Computed values

1. wurtzite AlN, complex of gallium replacing aluminum and the nitrogen vacancy, charge +2, spin 1/2, about Cs symmetry, nucleus: N with 3 Al at 1.88 to 1.91 Å and 1 Ga at 1.90 Å, 1.9 Å from the atom with the most spin: DD-PBE0 on HSE06 geometries a_iso(¹⁴N) 5.51 MHz, ¹⁴N dipolar HFCC A_dip (A∥ = A_iso + 2A_dip) 2.53 MHz, ¹⁴N quadrupole coupling constant e²qQ/h 1.49 MHz, spin density integrated over the atom's Voronoi cell 0.046 electrons